First-principles data

Au2PbP2 (Cmcm), +1.5% biaxial strain in the (010) plane, other dimensions held by DFT-r2SCAN => calculated band gap E_g 0.0 eV
orthorhombic Br2HNaZn (Pmmm, #47), at a pressure of 5 GPa by DFT-PBE => calculated direct gap E_g,dir 2.411 eV
NbMoC (P4/nmm) by DFT-r2SCAN => calculated band gap E_g 0.0 eV
rhombohedral Bi2GeS2Te2 (R3m, #160) by MACE-MPA-0 (machine-learned potential) (remark: doubtful: it includes the strain energy of another functional's geometry) => E_f 0.0 eV/atom
orthorhombic KLaO6Ti2 (Pmm2, #25) by DFT-PBEsol => density 5.208 g/cm3, mean nearest-neighbor separation 2.087 Å, a-axis lattice constant 3.886 Å, unit-cell parameter b 7.804 Å, c-axis length 3.887 Å, mean Ti-site bond distance (CN = 6) 1.954 Å
hexagonal InS (P63/mmc, #194) by DFT-r2SCAN => E_f -0.5 eV/atom [observed: InS (Pnnm): formation enthalpy -133.9 kJ/mol (298 K)]
orthorhombic LaPt2Rh2Sm (Imm2, #44), biaxially strained by +3% in the (001) plane, cell otherwise fixed by DFT-PBE => DOS within ~0.2 eV of E_F 1.925 states/eV per atom, spin polarization ratio near the Fermi energy 72.14 %, highest spin moment of any atom 5.556 Bohr magnetons
Pt8GeSi7 (Pm), +3% biaxial strain in the (100) plane by SevenNet-0 (machine-learned potential) => average volume per atom 16 Å^3/atom
monoclinic Hf3N8Si3 (Pm, #6) by DFT-PBE => calculated band gap E_g 2.3 eV
tetragonal NdPd2Si2 (I4/mmm, #139), +1.6% (001) biaxial strain by WC => calculated band gap E_g 0.0 eV
CaCl2-type Br2Ca by DFT-PBEsol => effective mass of electrons 0.78 m₀
cubic SrZrO3 (Pm-3m) by PW91 (remark: doubtful: it includes the strain energy of another functional's geometry) => E_f -3.3 eV/atom [observed: SrZrO3 (Pnma): formation enthalpy -1767.3 kJ/mol (298 K)]